Computed values

crystal	system	functional	remark	Bader charge of I (ground state) [e]	Bader charge of I (with the core hole, counting its charge) [e]	adsorbate's gain of Bader electrons with the core hole (which overstates the charge transfer)
bare Cu(111)	I atom (in BI; bonded to B) of reacted BI3 (split into BI (on Cu) and 2 × I (on Cu)), coverage 1.14 per nm²	r2SCAN on r2SCAN+rVV10 geometries	other products may be lower	-0.26	0.02	0.88
pristine NiSi(010) in the Pnma setting with b as the smallest lattice parameter	I atom (bonded to Si, and to Si of the surface) of intact adsorbed SiI4, coverage 0.89 per nm²	r2SCAN on r2SCAN+rVV10 geometries	the thin slab distorts; the surface is metastable, as it has a lower form; partly dissociated, with a bond stretched by over 18%; at best metastable, as a reacted form is lower	-0.35	0.03	0.76